| crystal | symmetry | system | theory | remark | ⟨τ_ph-def⁻¹⟩ at 0.5 THz (mass difference only) [ns⁻¹] | ⟨τ_ph-def⁻¹⟩ at 1 THz (mass difference only) [ns⁻¹] | ⟨τ_ph-def⁻¹⟩ at 1.5 THz (mass difference only) [ns⁻¹] | ⟨τ_ph-def⁻¹⟩ at 2 THz (mass difference only) [ns⁻¹] | ⟨τ_ph-def⁻¹⟩ at 3 THz (mass difference only) [ns⁻¹] | ⟨τ_ph-def⁻¹⟩ at 4 THz (mass difference only) [ns⁻¹] |
|---|---|---|---|---|---|---|---|---|---|---|
| ZnInGaO₄ | R3m | Cr atom occupying a Zn lattice site, ordered model, charge +2, 2 unpaired electrons, no free-carrier scattering, 1e20 defects/cm³ | HSE06 (partly with r²SCAN force constants) + T-matrix and Boltzmann transport | the same calculation in r2SCAN missed its lab check on dopants that give free carriers; leaves out scattering by the defect's spin or reorientation; the real, disordered material conducts heat much less well | 0.00020 | 0.0034 | 0.018 | 0.070 | 0.92 | 3.8 |